First-principles data

hydrogen-free a-SiOC containing 9 at.% carbon (Si₄₂C₁₀O₆₄ cell), reaction Si-C + HF → Si-F + H-C of one molecule with one Si-C bond, at one 1.98 Å bond picked for a low product, with the attacked Si bonded to 3 O and 1 C, and the leaving C to 4 Si at angles of 108°, 108° and 120° to the bond, with the molecule beside it, before it reacts by r²SCAN+rVV10 (remark: the glass is a bond-switching model) => distance from the attacked Si to the leaving C 1.98 Å, distance from the attacked Si to the molecule's F 5.30 Å, distance from the molecule's F to the transferred H 0.96 Å, distance from the leaving C to the transferred H 6.60 Å
periodic (001) heterostructure of rutile-structured TiO₂ and HfO₂, 5/1 cation-layer stacking, stress-free C2/m structure, ideal rutile axes, a ≤ b, monodomain, clamped-cell response at 0 K by r²SCAN+rVV10 with PBEsol's Born charges and ε∞ (remark: this method missed its lab check; the rutile cell can't hold a distortion that may lower it; a very soft mode makes the permittivity uncertain normal to the layers; undoped rutile TiO2 comes out much too soft) => lowest principal static permittivity 159, middle principal static permittivity 419, highest principal static permittivity 680
a-Al₂O₃ with a surface OH coverage of 7.2 per nm², H2 adsorbed on a full inhibitor layer of (diethylamino)trimethylsilane (bound by SiMe3(NEt2) + H* → SiC3H9* + C4H11N; 2.7 per nm²), in-plane cell area 1.11 nm² by rev-vdW-DF2//r²SCAN+rVV10 (remark: r2SCAN+rVV10 missed its lab check on layers' densities and losses; one patch of a glass that a learned potential made; the slab has a lower form) => molecular adsorption energy (negative if bound) -0.05 eV
InGaZnO₄ in a low-density amorphous state at 5.53 g/cm³, O atom (bonded to 3 In and 1 Zn; 3.64 Å from the defect) at an O vacancy (charge 0; the missing O was bonded to 3 In and 1 Zn; nearest metals In at 1.7 Å, Zn at 2.0 Å, In at 2.5 Å, In at 2.9 Å and In at 2.9 Å) by LAK on r²SCAN geometries (remark: such values missed their lab check; a learned potential made the glass; the sign means little, as η is near 1) => quadrupole coupling C_Q of ¹⁷O 2.05 MHz
noncentrosymmetric orthorhombic Pca2₁ polymorph of ZrO₂, (011) thin film under -2% biaxial strain by r²SCAN+rVV10 (remark: not checked against measurements) => mean static permittivity (at fixed strain) 24.0, static permittivity normal to the film (at fixed strain) 25.9, mean optical permittivity 5.07, static permittivity along the long axis a (at fixed strain) 20.1, static permittivity along b (at fixed strain) 25.7, static permittivity along the polar axis c (at fixed strain) 26.1
gas-phase dissociative electron attachment e⁻ + SnMe3(NC4H8) → SnMe2(NC4H8) + CH3⁻, ligand: pyrrolidino by PBE0-D3(BJ)//ωB97X-D3(BJ) (remark: not checked against measurements) => thermochemical threshold energy at 0 K 2.79 eV
gaseous Ni(O2CH), name: (formato)nickel by binary-encounter-Bethe (BEB) theory on Hartree-Fock orbitals with an ωB97M-V threshold (remark: not checked against measurements; Hartree-Fock's electronic state may differ from DFT's) => electron-impact ionization rate coefficient (Maxwellian electrons, kT = 2 eV) 1.2e-16 m³/s, electron-impact ionization rate coefficient (Maxwellian electrons, kT = 3 eV) 1e-15 m³/s, electron-impact ionization rate coefficient (Maxwellian electrons, kT = 5 eV) 7.2e-15 m³/s, electron-impact ionization rate coefficient (Maxwellian electrons, kT = 10 eV) 4.2e-14 m³/s
gaseous Al(nPr)Cl2, name: dichloro(propyl)aluminium by CCSD(T)//ωB97X-D3(BJ) (remark: not checked against measurements) => adiabatic electron affinity 0.87 eV, anion vertical detachment energy 1.96 eV
zinc-blende Si₀.₅Ge₀.₅ in F4̄3m, complex formed by an interstitial hydrogen atom and phosphorus on the germanium site, ordered alloy, lowest-energy configuration for each charge state by r²SCAN (remark: not checked against measurements) => relaxation volume (charge 0) -0.1 Å³, slope of the formation energy with tensile biaxial strain in the (001) plane (charge 0) 0 meV/%, slope of the formation energy with tensile strain under uniaxial stress along [110] (charge 0, minimum over orientations) -15 meV/%, slope of the formation energy with tensile strain under uniaxial stress along [110] (charge 0, maximum over orientations) 15 meV/%
free-standing (001) slab of polar orthorhombic (Pca21) Hf₀.₅Zr₀.₅O₂ with 8 cation layers, H₂O coverage of 2 per 26 Å² on each side, polar axis along [001], Hf and Zr on alternating planes, faces identified by the as-cut polarization by r²SCAN+rVV10 (remark: not checked against measurements; the film left that phase as it relaxed, and what it became depends on the search) => change from the bulk in the spacing between cation layers 1 and 2 (counted from the polarization's positive face) 9.5 %, change from the bulk in the spacing between cation layers 2 and 3 (counted from the polarization's positive face) -7.4 %, change from the bulk in the spacing between cation layers 3 and 4 (counted from the polarization's positive face) 11.4 %, change from the bulk in the spacing between cation layers 4 and 5 (counted from the polarization's positive face) -8.1 %, change from the bulk in the spacing between cation layers 5 and 6 (counted from the polarization's positive face) 11.4 %, change from the bulk in the spacing between cation layers 6 and 7 (counted from the polarization's positive face) -7.4 %
amorphous oxide with a metal composition of In:Ga:Zn = 4:2:3, O atom (bonded to 1 In and 2 Zn; 2.86 Å from the defect) at an O vacancy holding two H (charge 0; as two H on metals; the missing O was bonded to 3 In; nearest metals In at 2.0 Å, In at 2.2 Å, In at 2.3 Å, Ga at 3.0 Å and Zn at 3.1 Å) by r²SCAN (remark: not checked against measurements; a learned potential made the glass; with the core hole its sign may differ) => initial-state O 1s binding-energy shift (relative to its element's mean in the defect-free film) -0.36 eV, initial-state O 1s binding-energy shift (relative to the same atom without the defect) -0.17 eV
wurtzite Al₀.₆₇Sc₀.₃₃N alloyed with Ga at 16.7% of the cation sites, (0001) film, biaxial strain ε = -1%, one quasi-random cation arrangement in an Al₂₄Sc₁₆Ga₈N₄₈ cell by r²SCAN+rVV10 => density 3.876 g/cm³, effective polar phonon frequency (perpendicular to c) 603 cm-1, effective polar phonon frequency (along c) 506 cm-1